Computed values

Crystal  Space group  Method  Clamped-ion permittivity ε_∞ computed with the r2SCAN functional
YCdPSe  P3m1  r²SCAN  8.62
La3InSe6  Cmc21  r²SCAN  6.69
GaAl2N3  P61  r²SCAN  4.57
PtGaSe  P21/c  r²SCAN  20.96